r²SCAN-D4//ωB97X-D3(BJ) run on gas-phase dissociative ionization e⁻ + Mo(MeCp)(CO) → Mo(MeCp) + CO⁺ + 2 e⁻ (remark: not checked against measurements; a ground state's spin is unsure) finished: reaction threshold energy from thermochemistry at 0 K = 16.29 eV
B2GP-PLYP-D3(BJ)//ωB97X-D3(BJ) run on dissociative (e,2e) reaction of gas-phase BF3(NH3) leading to neutral BF2(NH3) and the F⁺ ion (remark: not checked against measurements) finished: reaction threshold energy from thermochemistry at 0 K = 24.69 eV
PBE0-D3(BJ)//ωB97X-D3(BJ) run on dissociation of an isolated PHF2 molecule into PF2 and H⁻ upon capture of a free electron (remark: not checked against measurements) finished: reaction threshold energy from thermochemistry at 0 K = 2.41 eV
ωB97M-V//ωB97X-D3(BJ) run on the gas-phase dissociative ionization e⁻ + RuBr4 → RuBr3⁺ + Br + 2 e⁻ (remark: not checked against measurements; a ground state's spin is unsure) finished: reaction threshold energy from thermochemistry at 0 K = 11.18 eV
PBE0-D3(BJ)//ωB97X-D3(BJ) run on dissociative (e,2e) reaction of gas-phase SrF2 leading to neutral SrF and the F⁺ ion (remark: not checked against measurements) finished: reaction threshold energy from thermochemistry at 0 K = 23.15 eV
B2GP-PLYP-D3(BJ)//ωB97X-D3(BJ) run on gas-phase dissociative ionization e⁻ + GaH2(NEtMe) → GaH(NEtMe)⁺ + H + 2 e⁻ (remark: not checked against measurements) finished: reaction threshold energy from thermochemistry at 0 K = 9.66 eV
ωB97M-V//ωB97X-D3(BJ) run on the gas-phase ion-pair formation e⁻ + TiI → Ti⁺ + I⁻ + e⁻ (remark: not checked against measurements; unsure, as CCSD(T) disagrees) finished: reaction threshold energy from thermochemistry at 0 K = 6.52 eV
CCSD(T)//ωB97X-D3(BJ) run on gas-phase dissociative electron attachment e⁻ + MoCl(NCMe) → Mo(NCMe) + Cl⁻, NCMe: acetonitrile (remark: not checked against measurements; a ground state's spin is unsure) finished: reaction threshold energy from thermochemistry at 0 K = 1.01 eV
ωB97M-V//ωB97X-D3(BJ) run on dissociation of an isolated NiCl2(AsH3) molecule into NiCl(AsH3) and Cl⁻ upon capture of a free electron (remark: not checked against measurements) finished: reaction threshold energy from thermochemistry at 0 K = -0.62 eV
PBE0-D3(BJ)//ωB97X-D3(BJ) run on dissociative (e,2e) reaction of gas-phase OCH3 leading to neutral HCHO and the H⁺ ion, parent molecule: methoxy radical (remark: not checked against measurements) finished: reaction threshold energy from thermochemistry at 0 K = 14.70 eV
PBE0-D3(BJ)//ωB97X-D3(BJ) run on electron-induced dipolar dissociation of gaseous BH2(CF3) into BH2⁺ and CF3⁻ (remark: not checked against measurements) finished: reaction threshold energy from thermochemistry at 0 K = 11.15 eV
r²SCAN-D4//ωB97X-D3(BJ) run on gas-phase dissociative electron attachment e⁻ + MgH(tBu) → MgH⁻ + tBu (remark: not checked against measurements) finished: reaction threshold energy from thermochemistry at 0 K = 0.96 eV
ωB97M-V//ωB97X-D3(BJ) run on gas-phase electron-impact dissociative ionization e + RuO2Br → RuO2⁺ + Br + 2e (remark: not checked against measurements) finished: reaction threshold energy from thermochemistry at 0 K = 12.52 eV
B2GP-PLYP-D3(BJ)//ωB97X-D3(BJ) run on gas-phase dissociative electron attachment e⁻ + IrCp(PH3) → Ir(PH3) + Cp⁻ (remark: not checked against measurements) finished: reaction threshold energy from thermochemistry at 0 K = 1.46 eV
ωB97M-V//ωB97X-D3(BJ) run on gas-phase dissociative ionization e⁻ + Ti(NMe2)4 → Ti(NMe2)3⁺ + NMe2 + 2 e⁻ (remark: not checked against measurements) finished: reaction threshold energy from thermochemistry at 0 K = 9.01 eV
B2GP-PLYP-D3(BJ)//ωB97X-D3(BJ) run on dissociative (e,2e) reaction of gas-phase BCl2(NH2) leading to neutral BCl(NH2) and the Cl⁺ ion (remark: not checked against measurements) finished: reaction threshold energy from thermochemistry at 0 K = 17.99 eV
r²SCAN-D4//ωB97X-D3(BJ) run on the gas-phase dissociative electron attachment e⁻ + Mo(PhEt)(CO)2 → Mo(PhEt)(CO)⁻ + CO, PhEt: ethylbenzene (remark: not checked against measurements) finished: reaction threshold energy from thermochemistry at 0 K = 1.51 eV
ωB97M-V//ωB97X-D3(BJ) run on gas-phase dissociative ionization e⁻ + Hf(NMe2)2(NEtMe) → Hf(NMe2)2⁺ + NEtMe + 2 e⁻ (remark: not checked against measurements) finished: reaction threshold energy from thermochemistry at 0 K = 9.48 eV
CCSD(T)//ωB97X-D3(BJ) run on the gas-phase dissociative electron attachment e⁻ + YOF → YF + O⁻ (remark: not checked against measurements) finished: reaction threshold energy from thermochemistry at 0 K = 4.64 eV
B2GP-PLYP-D3(BJ)//ωB97X-D3(BJ) run on the gas-phase dissociative electron attachment e⁻ + Fe(iPr-amd) → Fe⁻ + iPr-amd, iPr-amd: N,N'-diisopropylacetamidinato (remark: not checked against measurements; a ground state's spin is unsure) finished: reaction threshold energy from thermochemistry at 0 K = 2.84 eV
r²SCAN-D4//ωB97X-D3(BJ) run on dissociative ionization of gaseous MnO2Cl by electron impact to give rearranged MnOCl⁺, neutral O and 2 outgoing electrons (remark: not checked against measurements; a ground state's spin is unsure) finished: reaction threshold energy from thermochemistry at 0 K = 14.85 eV
B2GP-PLYP-D3(BJ)//ωB97X-D3(BJ) run on gas-phase dissociative ionization e⁻ + SnCl3(OiPr) → SnCl3 + OiPr⁺ (rearranged) + 2 e⁻ (remark: not checked against measurements) finished: reaction threshold energy from thermochemistry at 0 K = 8.82 eV
CCSD(T)//ωB97X-D3(BJ) run on the gas-phase dissociative ionization e⁻ + SiFCl3 → SiFCl2 + Cl⁺ + 2 e⁻ (remark: not checked against measurements) finished: reaction threshold energy from thermochemistry at 0 K = 17.72 eV
CCSD(T)//ωB97X-D3(BJ) run on the gas-phase dissociative electron attachment e⁻ + InBrI → InBr + I⁻ (remark: not checked against measurements) finished: reaction threshold energy from thermochemistry at 0 K = -2.15 eV
r²SCAN-D4//ωB97X-D3(BJ) run on gas-phase dissociative ionization e⁻ + NiCl2(cod) → NiCl2 + cod⁺ + 2 e⁻, cod: 1,5-cyclooctadiene (remark: not checked against measurements) finished: reaction threshold energy from thermochemistry at 0 K = 9.58 eV
PBE0-D3(BJ)//ωB97X-D3(BJ) run on dissociative electron attachment to gas-phase Co(SiH3) giving SiH3⁻ and Co (remark: not checked against measurements) finished: reaction threshold energy from thermochemistry at 0 K = 1.08 eV
r²SCAN-D4//ωB97X-D3(BJ) run on gas-phase dissociative electron attachment e⁻ + TiCpF2 → TiF2 + Cp⁻ (remark: not checked against measurements) finished: reaction threshold energy from thermochemistry at 0 K = 2.42 eV
CCSD(T)//ωB97X-D3(BJ) run on gas-phase dissociative electron attachment e⁻ + TiCp(OH) → Ti(OH)⁻ + Cp (remark: not checked against measurements) finished: reaction threshold energy from thermochemistry at 0 K = 3.94 eV
PBE0-D3(BJ)//ωB97X-D3(BJ) run on gas-phase ion-pair formation e⁻ + Ga(acac)3 → Ga(acac)2⁺ + acac⁻ + e⁻, acac: acetylacetonato (remark: not checked against measurements) finished: reaction threshold energy from thermochemistry at 0 K = 5.89 eV
ωB97M-V//ωB97X-D3(BJ) run on gas-phase dissociative electron attachment e⁻ + AlMe2(NMe2) → AlMe2 + NMe2⁻ (remark: not checked against measurements) finished: reaction threshold energy from thermochemistry at 0 K = 3.68 eV
r²SCAN-D4//ωB97X-D3(BJ) run on gas-phase dissociative electron attachment e⁻ + Ge(vinyl)3 → Ge(vinyl)2 + C2H3⁻ (remark: not checked against measurements) finished: reaction threshold energy from thermochemistry at 0 K = 1.87 eV
r²SCAN-D4//ωB97X-D3(BJ) run on dissociation of an isolated C2F5I molecule into CF2ICF2 and F⁻ upon capture of a free electron, parent molecule: pentafluoroiodoethane (remark: not checked against measurements) finished: reaction threshold energy from thermochemistry at 0 K = 1.76 eV